Computed values

At the vdW-DF level, Cu4Zn2SnGeSe8 [Amm2] (remark: doubtful: it includes the strain energy of another functional's geometry) shows an E_mix (ref. Cu2ZnSnSe4 and Cu2ZnGeSe4, both I-42m) of 1.713 meV per atom.